| Compound | Symmetry | Case | Theory | Remark | Result |
|---|---|---|---|---|---|
| WSSe | #156 | 2D sheet, 2 monolayers | PBE+D3(BJ) | doubtful | VBM depth below vacuum 5.65 eV |
| 1T-HfSe₂ | #164 | 2D sheet, 3 monolayers | DFT (PBE) | - | VBM depth below vacuum 5.43 eV |
| ordered Ga₀.₅Al₀.₅As₀.₅Sb₀.₅ | #160 | - | PBE0@PBE | - | calculated band gap E_g 1.65 eV |
| ZrTi₂N₃ (010) surface | #71 | 4.4 Å slab | DFT-LDA | doubtful: it includes the strain energy of another functional's geometry | E_surf 1.81 J m-2 |
| pyrite-type NiS₂ (001) surface | - | 11.0 Å slab | MACE-MPA-0 (machine-learned potential) | - | E_surf 0.21 J m-2 |
| Ti2Pd3 | Cmcm | (001) surface, 9.1 Å film | DFT (PBEsol) | - | mean NN distance 2.566 angstrom; vertical distance between the film's topmost and bottommost nuclei 6.790 angstrom; shortest interatomic distance d_min 2.548 angstrom |
| KLaPdO3 | C2/m | - | DFT (PBE) | - | calculated band gap E_g 0.34 eV |
| ordered Sn₀.₇₅Si₀.₂₅ | #8 | - | DFT (PBE) | - | volume 32.2 Å^3/atom |
| AuCuSn₂ | #156 | - | PBE+D3 | - | enthalpy of formation -0.11 eV/atom |
| ZrCuSiAs | #129 | neutral V_Si center, supercell of 32 atoms | rev-vdW-DF2 | - | density of states N(E) averaged over approximately E_F ± 0.4 eV 0.216 states/eV per atom |
| HfVSe2Te2 | Pm | - | PBE+D3(BJ) | - | volume 23.9 Å^3/atom |
| AgGaBr₄ | #12 | 2D sheet, 2 monolayers | PBE+D3(BJ) | - | mean NN distance 2.589 angstrom; vertical height h between the lowest and highest atoms 9.132 angstrom; mean layer spacing 6.099 angstrom |